Simulation summary

B4C2Ti3 (space group R-3m) by r2SCAN => magnetization M 0.0 μB/atom
InTe (space group C2/m) by r2SCAN => mass density 5.28 g/cc, ΔE vs. competing phases 8 meV atom⁻¹, cohesive energy Ec 2.80 eV per atom [expt.: InTe (tetragonal, I4/mcm): density 6.29 g/cm³]